Computed values

When the gas-phase oxygen transfer RhCl(CO) + N2O → RhOCl(CO) + N2 is calculated with ωB97X-D3(BJ), the Rh-O distance (new bond in the first product) is 1.72 Å, the Rh-O Mayer bond order (new bond in the first product) is 1.59 and the Hirshfeld charge on the Rh in the first product is 0.45 e.
We ran ωB97X-D3(BJ) on the gas-phase protolysis Rh(acac)3 + HI → Rh(acac)2I + Hacac (Hacac: acetylacetone (enol), acac: acetylacetonate) and found that its Rh-O distance (reacting bond in the first reactant) is 2.00 Å, its Rh-O Mayer bond order (reacting bond in the first reactant) is 1.11, its Hirshfeld charge on the Rh in the first reactant is 0.56 e, its H-I distance (reacting bond in the second reactant) is 1.61 Å and its H-I Mayer bond order (reacting bond in the second reactant) is 0.99.
We ran ωB97X-D3(BJ) on the reactant complex of the gas-phase protolysis Rh(acac)(cod) + HCl → Rh(cod)Cl + Hacac (singlet; Hacac: acetylacetone (enol), acac: acetylacetonate, cod: 1,5-cyclooctadiene) and found that its Rh-O distance (bond that the reaction breaks) is 2.05 Å, its Rh-O Mayer bond order (bond that the reaction breaks) is 0.58, its H-Cl distance (bond that the reaction breaks) is 1.32 Å, its H-Cl Mayer bond order (bond that the reaction breaks) is 0.90, its Rh-Cl distance (bond that the reaction forms) is 4.41 Å and its Rh-Cl Mayer bond order (bond that the reaction forms) is 0.00.
When gaseous RhOF⁺ (doublet, cation of: fluorooxorhodium) is calculated with ωB97X-D3(BJ), the Rh-O distance is 1.602 Å, the Rh-F distance is 1.786 Å and the F-Rh-O angle is 145 degrees.
We ran ωB97X-D3(BJ) on gaseous RhOI2 (name: diiodooxorhodium) and found that its Rh-O distance is 1.629 Å, its Rh-I distance (center to ligand) is 2.480 Å, its I-Rh-I angle is 113 degrees and its I-Rh-O angle is 124 degrees.
We ran ωB97X-D3(BJ) on gaseous RhOF2 (name: difluorooxorhodium) and found that its Rh-O distance is 1.613 Å, its Rh-F distance (center to ligand) is 1.843 Å, its F-Rh-F angle is 107 degrees, its smallest F-Rh-O angle is 126 degrees and its largest F-Rh-O angle is 127 degrees.
When the reactant complex of the gas-phase ligand exchange Rh(C2H4)2(acac) + Al(CH3)3 → Rh(C2H4)2(CH3) + Al(acac)(CH3)2 (singlet; acac: acetylacetonate) is calculated with ωB97X-D3(BJ), the Rh-O distance (bond that the reaction breaks) is 2.09 Å, the Rh-O Mayer bond order (bond that the reaction breaks) is 0.54, the Al-C distance (bond that the reaction breaks) is 1.98 Å, the Al-C Mayer bond order (bond that the reaction breaks) is 1.02, the Rh-C distance (bond that the reaction forms) is 3.05 Å and the Rh-C Mayer bond order (bond that the reaction forms) is 0.07.
We ran ωB97X-D3(BJ) on the gas-phase protolysis RhCp(CO)2 + HCOOH → Rh(HCOO)(CO)2 + CpH and found that its Rh-O distance (new bond in the first product) is 2.11 Å, its Rh-O Mayer bond order (new bond in the first product) is 0.84, its Hirshfeld charge on the Rh in the first product is 0.28 e, its H-C distance (new bond in the second product) is 1.11 Å and its H-C Mayer bond order (new bond in the second product) is 0.92.